Q: What does r²SCAN give for vacancy-mediated migration of calcium in Ti2AlC [P63/mmc, no. 194] (on Al's site, paired with a vacancy of Al) (remark: a structure wasn't relaxed in its final electronic state)?
A: The Bader charge of Ca (at the transition state) is 1.02 e, the magnetic moment of Ca (at the transition state) is 0.05 μB, the relaxation volume (at the transition state) is 12.3 Å³, the shortest Ca-Ti distance (at the transition state) is 2.87 Å and the shortest Ca-Al distance (at the transition state) is 3.11 Å.

Q: What does r²SCAN give for substitutional calcium on the aluminum site (Ca_Al) in Ru2Al3 [I4/mmm, no. 139] (the lowest of the inequivalent sites)?
A: The Bader charge of Ca is 1.16 e, the magnetic moment of Ca is 0 μB, the relaxation volume is 11.3 Å³, the shortest Ca-Ru distance is 2.75 Å and the shortest Ca-Al distance is 2.83 Å.

Q: What does r²SCAN give for the complex formed by substitutional calcium on the gallium site and substitutional titanium on the gallium site (Ca_Ga–Ti_Ga) in monoclinic gallium(III) oxide (charge 0, on the Ga site with 6 O at 1.94 to 2.07 Å, atom: Ca with 6 O at 2.15 to 2.35 Å, part of the defect)?
A: The Bader charge of Ca (ground state) is 1.55 e.

Q: What does r²SCAN+rVV10 give for one Ca atom on free-standing monolayer 1H-MoS2 with a 21.8° tilt boundary of pentagons and heptagons, with Mo-Mo bonds (where it lands)?
A: The Bader charge of Ca is 1.52 e, the Hirshfeld moment of Ca is 0.00 μB, the net spin moment is 0.0 μB, the shortest Ca-S distance is 2.67 Å and the shortest Ca-Mo distance is 3.20 Å.